Sr2GeO4 (space group Pna21)
functional: r²SCAN
largest longitudinal e: 0.18 C/m²
largest longitudinal d: 2.3 pC/N
largest shear d: 5.6 pC/N
size of hydrostatic d: 0.4 pC/N
largest longitudinal g: 21.1 mV m/N
largest thickness coupling k2: 0.2 %